## Rb4PbBr6 (R-3c), neutral vacancy on the bromine sublattice (V_Br), 44-atom host supercell
GGA-PBEsol results
net spin magnetic moment per cell: 1 μB
maximum spin magnetic moment on a single atom: 0.318 μB

## strontium orthogermanate (P21/m), neutral fluorine interstitial (F_i), 28-atom host supercell
GGA-PBEsol results
net spin magnetic moment per cell: 1 μB
maximum spin magnetic moment on a single atom: 0.291 μB

## BiAlO3 (P4mm)
HSE results
calculated largest Eg near the Fermi energy: 2.967 eV
calculated gap between the highest occupied and lowest unoccupied levels: 2.967 eV

## (100) KNaGdTaO5 surface (P4/nmm), film thickness 5.6 Å
r²SCAN results
valence band maximum below the vacuum level: 5.08 eV

## ZrCo2Zn (P4/mmm), zinc-site magnesium (Mg_Zn), 1 of 8 replaced
r²SCAN results
a: 4.059 angstrom
unit-cell edge length c: 3.269 angstrom
⟨dNN⟩ (dopant site, 12-fold coordination): 2.735 angstrom
atomic volume change ΔΩ/Ω0: 0.972 %

## SrTiF5 (C2/c), neutral Ti vacancy, 28-atom cell
r²SCAN results
net spin magnetic moment per cell: 0.000 μB
maximum spin magnetic moment on a single atom: 0.000 μB

## In4GaP2Sb3 (P1)
HSE results
calculated largest Eg near the Fermi energy: 0.289 eV
calculated gap between the highest occupied and lowest unoccupied levels: 0.289 eV

## copper molybdate (Cmcm)
DFT-LDA results
calculated largest Eg near the Fermi energy: 1.330 eV
calculated gap between the highest occupied and lowest unoccupied levels: 0.359 eV

## KIBr2 (R-3m)
HSE results
calculated electronic band gap: 2.93 eV

## ScPd6Sn2 (P-62m), (10-10) surface, 6.5 Å film
r²SCAN results
vacuum work function: 4.62 eV

## AtCl3 (Cmc21), chlorine-site bromine (Br_Cl) (site 3 of 3), 1 of 24 replaced
HSE06+D3(BJ) results
calculated largest Eg near the Fermi energy: 2.347 eV
calculated gap between the highest occupied and lowest unoccupied levels: 2.347 eV

## Ba2Mg3Al (R-3m), neutral vacancy on the magnesium sublattice (V_Mg), vs. pure elements, 24 atoms/cell
GGA-PBEsol results
formation energy: 0.94 eV

## (001) Sc5CN4 surface (I4/m), film thickness 9.0 Å
r²SCAN results
E_surf: 1.40 J/m²

## (001) CoPt2 surface (Cmcm), film thickness 7.6 Å
GGA-PBEsol results
E_surf: 2.49 J/m²

## manganese (I-43m), substitutional gallium (Ga_Mn) (site 4 of 4), 1 of 29 replaced
r2SCAN+rVV10 results
remark: doubtful: the run may have ended in a false, metastable or unconverged electronic or spin state
density of states N(E) averaged over approximately EF ± 0.4 eV: 1.246 states/eV per atom
spin polarisation in the vicinity of the Fermi level: -23.33 %
net spin magnetic moment per cell: 96.27 μB
maximum spin magnetic moment on a single atom: 3.804 μB

## TaRu3Al2 (P4/mmm), (110) surface, 6.5 Å film
rVV10 results
remark: doubtful
density of states N(E) averaged over approximately EF ± 0.2 eV: 0.980 states/eV per atom

## Rb2TiSb2 (Ibam)
r²SCAN results
hole conductivity effective mass (directional harmonic mean): 0.354 mₑ

## HgZnSn2Sb4 (I-4), mercury-site thallium (Tl_Hg), doped with 20% thallium
WC results
calculated gap between the highest occupied and lowest unoccupied levels: 0.000 eV

## Sr2N2F (C2/c)
PET-MAD-S 1.6 (machine-learned potential) results
Hill shear modulus: 27.48 GPa
E_Hill: 70.30 GPa
Voigt-Reuss-Hill Poisson ratio ν_VRH: 0.279
speed of sound (longitudinal, polycrystalline): 4.668 km s⁻¹
vt (polycrystal): 2.585 km s⁻¹
Debye temperature (elastic): 327.5 K

## W4Cr5 (I4/mmm), neutral W vacancy, 27-atom cell
HSE results
density of states N(E) averaged over approximately EF ± 0.4 eV: 0.488 states/eV per atom

## (110) CrFe2Al surface (P4/mmm), film thickness 7.8 Å
rev-vdW-DF2 results
density of states N(E) averaged over approximately EF ± 0.2 eV: 0.930 states/eV per atom
maximum spin magnetic moment on a single atom: 0.091 μB

## AuCu4 (I4/mmm), (110) surface, 7.7 Å film
MS0 results
vacuum work function: 4.80 eV

## SrPt2Ge (P63/mmc)
GGA-PBEsol results
density of states N(E) averaged over approximately EF ± 0.2 eV: 0.468 states/eV per atom

## Ba5SnGe2 (Fmmm), barium-site rubidium (Rb_Ba) (14-fold site), 1 of 20 replaced
HISS results
density of states N(E) averaged over approximately EF ± 0.4 eV: 0.389 states/eV per atom